Calculated properties

Al2PAs [Pca21], (100) surface, 13.6 Å film / LDA (remark: doubtful: it includes the strain energy of another functional's geometry) / surface energy: 0.8 J/m2
BaTlAs [P3m1], (11-20) surface, 4.6 Å film / r²SCAN / surface energy: 0.5 J/m2
Ti5MoCu2 [I4/mmm], (100) surface, 11.1 Å film / LDA (remark: doubtful: it includes the strain energy of another functional's geometry) / surface energy: 2.2 J/m2
Ti3Bi [I4/mcm], (100) surface, 10.7 Å film / HSE (remark: doubtful: it includes the strain energy of another functional's geometry) / surface energy: 1.2 J/m2
Zr2MoGe2 [P4/mbm], (101) surface, 9.9 Å film / r²SCAN / surface energy: 2.2 J/m2
CdAl4Sb4S [R3m], (11-20) surface, 4.3 Å film / SevenNet-0 (machine-learned potential) / surface energy: 0.3 J/m2
NiCu8 [I4/mmm], (001) surface plane, 5.3 Å film / r²SCAN / surface energy: 1.9 J/m2
TiSiO4 (titanium orthosilicate) [P-421m], (100) surface plane, 6.6 Å film / TM (remark: doubtful: it includes the strain energy of another functional's geometry) / surface energy: 1.1 J/m2
Pt8Pd [I4/mmm], (110) surface plane, 17.6 Å film / r2SCAN+SOC (remark: doubtful: it includes the strain energy of another functional's geometry) / surface energy: 2.1 J/m2
Ti5Nb [Amm2], (110) surface plane, 7.8 Å film / r2SCAN+SOC (remark: doubtful: it includes the strain energy of another functional's geometry) / surface energy: 2.1 J/m2
BaMg5Ga2 [Immm], (100) surface plane, 11.2 Å film / PET-MAD-S 1.6 (machine-learned potential) / surface energy: 0.8 J/m2
Cu2ZnSiSSe3 [Cm], (010) surface plane, 3.8 Å film / LDA (remark: doubtful: it includes the strain energy of another functional's geometry) / surface energy: 0.6 J/m2
Pt3O4 (triplatinum tetroxide) [Pm-3n], (111) surface plane, 8.1 Å film / LDA (remark: doubtful: it includes the strain energy of another functional's geometry) / surface energy: 1.9 J/m2
LaAgAl4Ge2 [R-3m], (10-10) surface plane, 4.9 Å film / HSE (remark: doubtful: it includes the strain energy of another functional's geometry) / surface energy: 1.1 J/m2
ScGaO3 [C2/c], (001) surface plane, 5.3 Å film / TM (remark: doubtful: it includes the strain energy of another functional's geometry) / surface energy: 1.5 J/m2
GdPdBi [F-43m], (110) surface, 11.8 Å film / r²SCAN / surface energy: 1.1 J/m2
Sc2Au2Zn3 [C2/m], (100) surface, 4.4 Å film / mBEEF (remark: doubtful: it includes the strain energy of another functional's geometry) / surface energy: 1.3 J/m2
Sc5SbSe4 [Immm], (010) surface, 9.7 Å film / HSE (remark: doubtful: it includes the strain energy of another functional's geometry) / surface energy: 0.9 J/m2
SrNi2Ge2 [I4/mmm], (101) surface plane, 11.5 Å film / r2SCAN+rVV10 / surface energy: 1.3 J/m2
Ag2Cu [P4/nmm], (100) surface, 9.9 Å film / HSE (remark: doubtful: it includes the strain energy of another functional's geometry) / surface energy: 1.0 J/m2
Na4TlI5 [Immm], (010) surface plane, 6.6 Å film / PBEsol+D3 (remark: doubtful: it includes the strain energy of another functional's geometry) / surface energy: 0.2 J/m2
Cs4BeP2 [R-3m], (10-10) surface, 8.6 Å film / r2SCAN+SOC (remark: doubtful: it includes the strain energy of another functional's geometry) / surface energy: 0.3 J/m2
GdTlSe2 [R-3m], (11-20) surface, 4.1 Å film / GGA-PBEsol / surface energy: 0.5 J/m2
Co2AgCu [R-3m], (11-20) surface plane, 7.7 Å film / HSE (remark: doubtful: it includes the strain energy of another functional's geometry) / surface energy: 0.8 J/m2